Computed values

DFT (PBEsol) gives monoclinic Ag2TiCrS4 (space group P2/m, No. 10) a bulk modulus of 75 GPa.

AM05 predicts that cubic Sr6Pb2SO (space group Fm-3m, No. 225) has a bulk modulus of 36 GPa.